Formula & Space group & System & Theory & Remark & Mean electron mass [electron masses] & observed \\
\hline
orthorhombic tridymite (SiO2) & C2221 & +1.5% uniaxial strain along [010] & r2SCAN & - & 0.55 & SiO2 (amorphous): electron mass 0.5 m_e (film, tunnelling effective mass, thermally grown thin oxide, Fowler-Nordheim tunnelling) \\
TaNb$_{2}$VO$_{10}$ & #6 & - & PBEsol+U & doubtful: the differences between the cells may be largely numerical noise or rounding & 1.46 & - \\